Computed values

Crystal  Space group  System  Functional  Remark  Result
molybdenum (110) surface with half a monolayer of oxygen adsorbed in three-fold hollows in a (2×1) pattern  -  reaction TiCl4 → TiCl3* + Cl* (dissociative adsorption), 1.12 nm² slab cell  rev-vdW-DF2//r²SCAN+rVV10  r2SCAN+rVV10 missed its lab check on barriers; a higher saddle may lie on the way; the saddle covers only a later part of the step; the saddle covers only part of the step  Ea,rev 0.40 eV
amorphous In-Ga-Zn-O (In:Ga:Zn = 3:2:1)  -  O atom (bonded to 1 In, 1 Ga and 1 Zn; 3.16 Å from the defect) at an O vacancy holding one H (charge +1; as H on metal; the missing O was bonded to 4 In; nearest metals In at 2.0 Å, In at 2.2 Å, In at 2.2 Å, In at 2.3 Å and Ga at 3.3 Å)  LAK on r²SCAN geometries  such values missed their lab check; a learned potential made the glass  nuclear quadrupole coupling constant C_Q of ¹⁷O 4.00 MHz
NiAl  Pm-3m  randomly placed F atoms on Ni sites, 6.1 per 100 lattice sites, or 12% of the Ni sites  LDA on PBEsol geometries  many defects may have changed form on relaxing  DOS at EF 0.36 states/(eV atom)
baddeleyite-type HfO2  -  carbon–lithium complex (C(O)–Li(i)), charge -1, on the O site with 4 Hf at 2.14 to 2.25 Å, atom: Li with 4 O at 1.84 to 2.13 Å, 1 C at 2.13 Å and 3 Hf at 2.40 to 2.83 Å, part of the defect  PBEsol ΔSCF on r²SCAN geometries  such values missed their lab check, which had only other elements  Li 1s BE shift referenced to the lithium-on-hafnium defect with charge -3 -0.14 eV
α-quartz SiO2  P3221  zirconium–zirconium complex (Zr(Si)–Zr(Si)), charge +1, spin 1/2, about C1 symmetry, nucleus: Zr with 6 O at 1.90 to 2.83 Å, part of the defect, 2.17 Å from the atom with the most spin  DD-PBE0 on HSE06 geometries  -  ⁹¹Zr quadrupole coupling constant CQ -63.6 MHz; Voronoi spin population of the atom -0.020 electrons
AlN(10-10), with one F on each top Al and one H on each top N  -  O atom (bonded to Mo; one of 2 alike) of intact adsorbed MoO2Cl2, adsorbed at a surface density of 1.08 × 10¹⁴ per cm²  r²SCAN+rVV10  -  oxygen–molybdenum bond length 1.67 Å; height h above the top non-H atom of the adsorbate-free slab 3.0 Å
beta-Ga2O3  -  iron–lithium complex (Fe(Ga)–Li(Ga)), most favourable atomic arrangement for each defect charge  DD-r²SCAN  its two charges lie on unlike sites or axes; not checked against measurements  (-1/-2) thermodynamic transition level above the valence band edge 2.17 eV; pressure coefficient of the (-1/-2) transition level relative to the valence band maximum 29 meV/GPa; pressure coefficient of EC − ε(-1/-2) 16 meV/GPa
gas-phase ligand exchange In(CH3)3 + Si(CH3)3(N(CH3)2) → In(N(CH3)2)(CH3)2 + Si(CH3)4  -  -  transition-state theory with Eckart tunneling on ωB97M-V//ωB97X-D3(BJ)  not checked against measurements  log10 of the ratio of reaction rate to collision rate at 100 °C in the high-pressure limit -25.7; log10 of the ratio of reaction rate to collision rate at 200 °C in the high-pressure limit -22.0; log10 of the ratio of reaction rate to collision rate at 300 °C in the high-pressure limit -19.6; log10 of the ratio of reaction rate to collision rate at 400 °C in the high-pressure limit -17.9